First-principles data

transition-state theory on HSE06-D3(BJ)//r2SCAN+rVV10 predicts that the etch step (*Si)SiH(OH)2 + HCl(g) → *SiH + SiHCl(OH)2(g) (HCl breaking the last Si-Si back bond) on Si(111), with one H on each top Si atom (1.15 nm² cell) (remark: r2SCAN+rVV10 missed its lab check on barriers) has a log10 of the rate of crossing the barrier in s⁻¹ (from the gas at 1 Torr, per free site, 25 °C) of -15.2, a log10 of the rate of crossing the barrier in s⁻¹ (from the gas at 1 Torr, per free site, 250 °C) of -7.9, a log10 of the rate of crossing the barrier in s⁻¹ (from the gas at 1 Torr, per free site, 600 °C) of -3.9, a log10 of the rate constant of crossing the barrier in s⁻¹ (from the adsorbed state, 25 °C) of -10.6, a log10 of the rate constant of crossing the barrier in s⁻¹ (from the adsorbed state, 250 °C) of -1.2 and a log10 of the rate constant of crossing the barrier in s⁻¹ (from the adsorbed state, 600 °C) of 3.7. transition-state theory on HSE06-D3(BJ)//r2SCAN+rVV10 gives the reaction AsH3(g) → AsH2* + H* (dissociative adsorption) at the two atoms of one dimer (bare Ge and bare Ge) on clean Si(001)-2×1 with its top two layers of Ge (cell cross-section 2.36 nm² parallel to the surface) (remark: r2SCAN+rVV10 missed its lab check on barriers) a log10 of the rate of crossing the barrier in s⁻¹ (from the gas at 1 Torr, per free site, 400 °C) of 2.9, a log10 of the rate of crossing the barrier in s⁻¹ (from the gas at 1 Torr, per free site, 600 °C) of 2.8, a log10 of the rate of crossing the barrier in s⁻¹ (from the gas at 1 Torr, per free site, 800 °C) of 2.8, a log10 of the rate of crossing the barrier in s⁻¹ (from the gas at 1 Torr, per free site, 1000 °C) of 2.9, a log10 of the rate constant of crossing the barrier in s⁻¹ (from the adsorbed state, 400 °C) of 6.1 and a log10 of the rate constant of crossing the barrier in s⁻¹ (from the adsorbed state, 600 °C) of 7.6.